Computed values

DFT-r2SCAN gives RuAl (CsCl prototype), Σ5 (210)[001] symmetric tilt GB, W on Al site (solute at its minimum-energy site, area per solute 1.19 nm²) a distance from the W solute to the nearest Ru atom of 2.56 Å, a distance from the W solute to the nearest Al atom of 2.86 Å, a net Bader charge of the W solute of 0.85 e and a tungsten solute atomic volume from Voronoi analysis of 14.4 Å^3.